## Pt5Cu2Si [Pbam]
r²SCAN results
mean Bader charge (Pt): -0.49 e
mean Bader charge (Cu): 0.45 e
mean Bader charge (Si): 1.53 e